Crystal, Symmetry, System, Functional, Cell spin magnetic moment [μ_B], max. atomic spin moment ms [μ_B]
α-NiMoO4, C2/m, "Fe substituting for Ni (site 2 of 2), 1 in 4", vdW-DF-cx+U, 10, 3.722
MnCl2Br2, P-1, "Bi substituting for Mn, 1 in 6", DFT-HSE06, 14, 3.489